DFT results

* post-perovskite MgGeO3: DFT (r2SCAN) maximum distance from Ge to its first-shell neighbors 1.908 Å
* CuWNi2 in P4/mmm, No. 123: PET-OMAD-S (machine-learned potential) (remark: without LO-TO splitting) highest optical phonon frequency at Γ 266 cm-1
* CdSrO2 in R-3m, No. 166: DFT (r2SCAN) B0 116 GPa
* CdRbP in P4/nmm, No. 129: DFT (PBEsol) (remark: doubtful) average electronic part of the relative permittivity 9.522, Tr(κL)/3 at 300 K 2.866 W/(m K), κL (⊥ c, 300 K) 3.573 W/(m K), phonon thermal conductivity along the c-axis at 300 K 1.451 W/(m K), Tr(κL)/3 at 300 K with zero isotopic mass variance 2.920 W/(m K), orientationally averaged refractive index in the long-wavelength limit 3.086
* La2Pd2GaAs in P-6m2: DFT (PBEsol) (remark: without LO-TO splitting) highest optical phonon frequency at Γ 212 cm-1
* Cd2SnSiP4 in I-4: mBEEF calculated smallest direct gap 1.681 eV
* Hf2Lu2O5Se2 in I4/mmm, No. 139, same cell size and shape as La2Hf2O5Se2: r²SCAN+D3(BJ) (remark: without LO-TO splitting) highest optical phonon frequency at Γ 796 cm-1
* Ga4Al2Ca in I4/mmm, No. 139: PET-MAD-S 1.6 (machine-learned potential) (remark: without LO-TO splitting) highest optical phonon frequency at Γ 421 cm-1